Calculations on formation of the Mo(CO)4(PF3)⁻ product ion from gas-phase Mo(CO)5(PF3)⁻ by CO loss with ωB97M-V//ωB97X-D3(BJ) (remark: not checked against measurements) yield a 0 K dissociation energy of 0.09 eV.

Calculations on NiHF⁻(g) → NiH⁻(g) + F(g) with ωB97M-V//ωB97X-D3(BJ) (remark: not checked against measurements; a ground state's spin is unsure) yield a 0 K dissociation energy of 5.97 eV.

Calculations on substitutional Ta in diamond cubic Si (defect density 1e20 cm-3, -1 charge state, 2 unpaired spins, electron-phonon scattering not included) with PBEsol (partly with r2SCAN force constants) + T-matrix and Boltzmann transport (remark: the same calculation in r2SCAN missed its lab check on dopants that give free carriers; leaves out scattering by the defect's spin or reorientation; from a small supercell, whose images affect the defect strongly) yield a lattice contribution to thermal conductivity at 300 K including boundary scattering with L_b = 20 nm of 10.7 W/(m K), a lattice contribution to thermal conductivity at 300 K including boundary scattering with L_b = 100 nm of 18.6 W/(m K) and a lattice contribution to thermal conductivity at 300 K including boundary scattering with L_b = 1000 nm of 25.8 W/(m K).

With ωB97M-V//ωB97X-D3(BJ), we obtain for the gas-phase dissociative electron attachment e⁻ + AsHEt → AsEt⁻ + H (remark: not checked against measurements) a thermochemical onset at 0 K of 2.11 eV.